Calculated properties

| Formula | Symmetry | Theory | Volume [Å³/atom] |
|---|---|---|---|
| Pb3HfZr2O9 | P3m1 | MACE-MPA-0 (machine-learned potential) | 15.1 |
| InSbSe2 | I4/mcm | LDA | 24.9 |